{"formula": "TiMnGa", "sg": "Imma", "xc": "DFT (r2SCAN)", "E_f [eV per atom]": -0.34}